| Compound | System | Method | Remark | Result |
|---|---|---|---|---|
| hydroxylated monoclinic HfO2(-111) surface (2.3 terminal OH/nm², 2.3 bridging OH/nm²) | surface Hf atom (bonded to 6 O, and to O of the adsorbate; 1.6 Å below the adsorbate-free surface's top heavy atom; one of 2 alike) beside the adsorbed product of the step O-H* + Ti(OiPr)4 → O-Ti(OiPr)3* + iPrOH, adsorbate coverage of 0.76 per nm² | r2SCAN ΔSCF on r2SCAN+rVV10 geometries | its lab check passed, but had no case like this; the product may have lower forms; less sure for a transition metal in a compound | Hf 4f7/2 BE shift from the substrate signal 0.11 eV; initial-state Hf 4f7/2 chemical shift referenced to the substrate signal 0.03 eV; final-state contribution to the Hf 4f7/2 core-level shift relative to the substrate peak 0.08 eV |
| amorphous SiO2 surface at a coverage of 4.1 OH per nm² | Hf atom (bonded to 4 F, and to 2 O of the surface) of intact adsorbed HfF4, adsorbate coverage of 0.69 per nm² | r2SCAN ΔSCF on r2SCAN+rVV10 geometries | not checked against measurements; one small patch, and a learned potential made the glass; the surface is metastable, as it has a lower form; less sure for a transition metal in a compound | Hf 4f7/2 binding energy shift relative to Hf bonded to 4 F in gas-phase HfF4 -1.94 eV; initial-state component of the Hf 4f7/2 binding energy shift with respect to Hf coordinated by 4 F atoms in gaseous HfF4 -0.87 eV; Hf 4f7/2 BE shift due to final-state effects, referenced to Hf with 4 bonded F neighbors in HfF4 vapor -1.07 eV |